Computed values

Within HSE06, CsK2Sb (space group Fm-3m) is found to have a volume of 40.9 Å3/atom.
A Cd_Pd center in Y2Pd2In (space group P4/mbm, tetragonal) (1 in 12) was studied in optPBE-vdW, where its density of states N(E) averaged over approximately E_F ± 0.4 eV equals 0.633 states/eV per atom.